A neutral boron monovacancy in orthorhombic OsB$_{2}$ in Pmmn (supercell size: 24 atoms, chemical potential limit: B-rich) was studied in PET-OMAD-S (machine-learned potential), where its E$_{f}$ equals 1.5 eV.
BiInAsSb (11$\bar{2}$0) in R3m (4.1 Å thin film) was studied in DFT (PBE), where its electron affinity χ equals 4.1 eV.
A neutral hafnium monovacancy (next to 1 C and 1 N) in Hf$_{6}$Al$_{2}$CN in C2/m (calculated in a cell of 30 atoms) was studied in DFT (r2SCAN), where its largest host-atom relaxation distance equals 0.108 Å.
Within r2SCAN+D3(BJ)-ATM, Cd5S2SeTe2 in Cm is found to have a calculated widest gap in the density of states around E$_{F}$ of 0.440 eV and a calculated HOMO-LUMO gap of 0.440 eV.